Calculated properties

At the DFT (r2SCAN) level, Ti6RhAu (space group Pm-3) shows a reflectance (450 nm) of 46 %, a reflectance (550 nm) of 61 %, a reflectance (633 nm) of 66 % and a reflectance (650 nm) of 67 %. At the DFT (r2SCAN) level, orthorhombic Y3Cu4Zn4 (space group Immm) shows a reflectance (450 nm) of 49 %, a reflectance (550 nm) of 72 %, a reflectance (633 nm) of 78 % and a reflectance (650 nm) of 78 %. At the r2SCAN+rVV10 level, trigonal CaTi8S16 (space group P-3m1) shows a reflectance (450 nm) of 25 %, a reflectance (550 nm) of 40 %, a reflectance (633 nm) of 37 % and a reflectance (650 nm) of 38 %. According to DFT (r2SCAN), cubic Hg3Tl (space group Pm-3m) has a reflectance (450 nm) of 65 %, a reflectance (550 nm) of 45 %, a reflectance (633 nm) of 39 % and a reflectance (650 nm) of 41 %. At the DFT (r2SCAN) level, orthorhombic Zr6Co2Ag (space group Immm) shows a reflectance (450 nm) of 52 %, a reflectance (550 nm) of 54 %, a reflectance (633 nm) of 57 % and a reflectance (650 nm) of 58 %. According to DFT (r2SCAN), tetragonal ScCu2Al2 (space group I4/mmm) has a reflectance (450 nm) of 49 %, a reflectance (550 nm) of 53 %, a reflectance (633 nm) of 57 % and a reflectance (650 nm) of 56 %. At the DFT (r2SCAN) level, orthorhombic Ag2Ga3Sn (space group Cmcm) shows a reflectance (450 nm) of 79 %, a reflectance (550 nm) of 81 %, a reflectance (633 nm) of 80 % and a reflectance (650 nm) of 80 %. According to DFT (r2SCAN), cubic ScIr7 (space group Fm-3m) has a reflectance (450 nm) of 68 %, a reflectance (550 nm) of 71 %, a reflectance (633 nm) of 71 % and a reflectance (650 nm) of 72 %. According to DFT (r2SCAN), orthorhombic La4Y3In4 (space group Immm) has a reflectance (450 nm) of 56 %, a reflectance (550 nm) of 58 %, a reflectance (633 nm) of 58 % and a reflectance (650 nm) of 58 %. At the DFT (r2SCAN) level, orthorhombic V3Mo2B6 (space group Cmmm) shows a reflectance (450 nm) of 47 %, a reflectance (550 nm) of 50 %, a reflectance (633 nm) of 55 % and a reflectance (650 nm) of 55 %. According to DFT (r2SCAN), tetragonal Ag9In2Sn (space group P4/mmm) has a reflectance (450 nm) of 62 %, a reflectance (550 nm) of 80 %, a reflectance (633 nm) of 88 % and a reflectance (650 nm) of 89 %. According to DFT (r2SCAN), monoclinic Ti4MoBi (space group C2/m) has a reflectance (450 nm) of 54 %, a reflectance (550 nm) of 54 %, a reflectance (633 nm) of 55 % and a reflectance (650 nm) of 55 %. According to DFT (r2SCAN), TaGa3 (space group Imm2) has a reflectance (450 nm) of 56 %, a reflectance (550 nm) of 53 %, a reflectance (633 nm) of 53 % and a reflectance (650 nm) of 54 %. At the DFT (r2SCAN) level, tetragonal Y4MgRu3 (space group P4/mmm) shows a reflectance (450 nm) of 42 %, a reflectance (550 nm) of 48 %, a reflectance (633 nm) of 54 % and a reflectance (650 nm) of 54 %. According to r2SCAN+rVV10, monoclinic PdZr2Te4 (space group C2/m) has a reflectance (450 nm) of 35 %, a reflectance (550 nm) of 40 %, a reflectance (633 nm) of 41 % and a reflectance (650 nm) of 41 %. According to DFT (r2SCAN), orthorhombic Ni8Ge2As (space group Immm) has a reflectance (450 nm) of 46 %, a reflectance (550 nm) of 54 %, a reflectance (633 nm) of 61 % and a reflectance (650 nm) of 63 %. According to DFT (r2SCAN), tetragonal BaRu2Ge2 (space group I4/mmm) has a reflectance (450 nm) of 40 %, a reflectance (550 nm) of 41 %, a reflectance (633 nm) of 38 % and a reflectance (650 nm) of 38 %. At the DFT (r2SCAN) level, Pt3InB (space group R-3m) shows a reflectance (450 nm) of 56 %, a reflectance (550 nm) of 53 %, a reflectance (633 nm) of 54 % and a reflectance (650 nm) of 55 %. At the DFT (r2SCAN) level, hexagonal Y6RuGa2 (space group P-62m) shows a reflectance (450 nm) of 44 %, a reflectance (550 nm) of 43 %, a reflectance (633 nm) of 47 % and a reflectance (650 nm) of 47 %. According to DFT (r2SCAN), HfV4In (space group F-43m) has a reflectance (450 nm) of 54 %, a reflectance (550 nm) of 56 %, a reflectance (633 nm) of 59 % and a reflectance (650 nm) of 59 %. According to DFT (r2SCAN), tetragonal Zr2TaAl (space group P4/mmm) has a reflectance (450 nm) of 58 %, a reflectance (550 nm) of 50 %, a reflectance (633 nm) of 50 % and a reflectance (650 nm) of 51 %. At the DFT (r2SCAN) level, orthorhombic MoMnCo (space group Imma) shows a reflectance (450 nm) of 62 %, a reflectance (550 nm) of 62 %, a reflectance (633 nm) of 60 % and a reflectance (650 nm) of 61 %. According to DFT (r2SCAN), hexagonal ScNiSb (space group P63/mmc) has a reflectance (450 nm) of 41 %, a reflectance (550 nm) of 45 %, a reflectance (633 nm) of 46 % and a reflectance (650 nm) of 46 %. At the DFT (r2SCAN) level, tetragonal SrAu2Sn2 (space group I4/mmm) shows a reflectance (450 nm) of 58 %, a reflectance (550 nm) of 56 %, a reflectance (633 nm) of 48 % and a reflectance (650 nm) of 47 %.